| Formula | Space group | Case | expt. | Functional | Result |
|---|---|---|---|---|---|
| monoclinic KFeSe₂ | #5 | - | KFeSe2 (C2/c): ordered moment = 3 μB (for Fe, moment perpendicular to chain) | r2SCAN meta-GGA | largest atomic spin magnetic moment 3.335 μ_B |
| GeSi5N8 | I-4 | neutral Si vacancy (site 2 of 2), 28-atom cell | - | DFT-LDA | net spin magnetization integrated over the cell 4 μ_B; largest atomic spin magnetic moment 0.237 μ_B |
| α-hafnium(101̄0) surface | - | film 10.9 angstroms in thickness | - | DFT (PBEsol) | surface formation energy 2.04 J m⁻² |
| tetragonal PtNiSi₂(110) surface | #99 | film 6.9 angstroms in thickness | - | WC | calculated band-gap energy 0.00 eV |
| cubic Al₃Co | #221 | - | Al3Co (phase not stated): formation enthalpy = -36.4 kcal/mol, or -0.395 eV/atom (298 K) | DFT (PBEsol) | E_f -0.22 eV per atom |
| tetragonal AgHgLi₆ | #123 | - | - | SevenNet-l3i5 (machine-learned potential) | HgLi₃–AgLi₃ mixing energy (Fm3̄m endmembers as reference) 6.532 meV/atom |
| trigonal ordered Ga₀.₅Al₀.₅P₀.₅Sb₀.₅(112̄0) surface | #156 | film 4.1 angstroms in thickness | - | HSE06 hybrid DFT | calculated band-gap energy 2.29 eV |
| B2 TiFe | - | - | - | DFT-LDA | N(E) within ~0.4 eV of EF 0.427 states/eV per atom |
| monoclinic LiNbO₃ (lithium niobate) | #15 | (001)-oriented surface, film 19.6 angstroms in thickness | - | DFT (PBEsol) | surface formation energy 2.27 J m⁻² |
| Pd2Ni3 | C2/m | (001) surface, 10.9 Å film | - | r2SCAN meta-GGA | electron work function 4.71 eV |
| L12 scandium trialuminide | - | neutral interstitial N atom (Nᵢ), 32-atom cell, Sc-rich growth conditions | - | DFT-LDA | ΔEf -1.20 eV |
| orthorhombic WCrO₆ | #74 | - | - | vdW-DF-cx | E_f -1.90 eV per atom |